1. CaRhSn3 [I4mm]: PET-OMAD-S (machine-learned potential) formation energy from the elements -0.52 eV/atom
2. MoNi [P4/nmm]: DFT (PBEsol) formation energy from the elements 0.07 eV/atom
3. HgCd₃STe₃ [R3m]: r2SCAN meta-GGA cell length a 4.524 angstrom, c 44.28 angstrom, density 6.047 g/cm^3, avg. NN distance rNN 2.728 angstrom
4. NbTaC [P21/m]: HSE06 hybrid DFT density of electronic states g(E) within roughly 0.2 eV on either side of the Fermi level 0.227 states/eV per atom